DFT results

- Si-doped Σ7 (111) twist grain boundary in fcc Cu, substituted for Cu, areal solute concentration 0.86 atoms/nm²: r2SCAN + Landauer transport (remark: this method missed its lab check on pure metals' clean boundaries; the solute changed the boundary's structure; may not be converged) Δγ$_{GB}$ (specific resistance change from the clean GB) 0.003 fΩ m², ASR (area-specific resistance) 0.107 fΩ m², mean electron reflection probability 10.7 %, Landauer conductance per unit cross-sectional area 0.9970 ×10¹⁵ S/m²
- Ru at the Σ5 (310)[001] symmetric tilt grain boundary in fcc Ir, substituting for Ir, 4.28 solute atoms per nm²: PBEsol with spin–orbit coupling + Landauer transport (remark: the same calculation in r2SCAN missed its lab check on pure metals' clean boundaries; may not be converged) Δγ$_{GB}$ (specific resistance change from the clean GB) 0.038 fΩ m², ASR (area-specific resistance) 0.863 fΩ m², mean electron reflection probability 62.7 %, Landauer conductance per unit cross-sectional area 0.7265 ×10¹⁵ S/m²
- Cu substituting for Al at the Σ7 (321)[-111] symmetric tilt grain boundary in CsCl-type NiAl, 1.09 solute atoms per nm²: LAK + Landauer transport (remark: the same calculation in r2SCAN missed its lab check on pure metals' clean boundaries; may not be converged; the boundary changed form in its last relaxation) Δγ$_{GB}$ (specific resistance change from the clean GB) 0.027 fΩ m², ASR (area-specific resistance) 0.818 fΩ m², mean electron reflection probability 46.0 %, Landauer conductance per unit cross-sectional area 0.5629 ×10¹⁵ S/m²
- H at the Σ3 (111)[1-10] symmetric tilt grain boundary in bcc W, interstitial, 2.87 solute atoms per nm²: PBEsol with spin–orbit coupling + Landauer transport (remark: the same calculation in r2SCAN missed its lab check on pure metals' clean boundaries; may not be converged) Δγ$_{GB}$ (specific resistance change from the clean GB) 0.050 fΩ m², ASR (area-specific resistance) 1.50 fΩ m², mean electron reflection probability 54.2 %, Landauer conductance per unit cross-sectional area 0.3621 ×10¹⁵ S/m²
- fcc Rh Σ7(321)[-111] symmetric tilt GB with Ru solute, substituted for Rh, areal solute concentration 3.7 atoms/nm²: r2SCAN + Landauer transport (remark: this method missed its lab check on pure metals' clean boundaries; may not be converged) Δγ$_{GB}$ (specific resistance change from the clean GB) 0.036 fΩ m², ASR (area-specific resistance) 0.539 fΩ m², mean electron reflection probability 55.5 %, Landauer conductance per unit cross-sectional area 1.029 ×10¹⁵ S/m²